Calculated properties

[PBE+D3] tetragonal EuVO4 [No. 141]: total magnetic moment per atom = 1.0 Bohr magnetons per atom